DFT results

[r2SCAN] CsSrBr3 (cesium strontium bromide) (#62): atomic volume = 41.1 Å^3/atom
[PBEsol+DMFT at 600 K with no U on the anions and a fixed double counting] TiMo2Mn2Ru4Zn2Sb (#139), double counting: fixed, bands: pbesol, kelvin: 600: magnetic-ion PDOS normalized to the total DOS at the poorer DMFT gap edge (0 when the gap is absent or determined by a wide band) = 0.00 %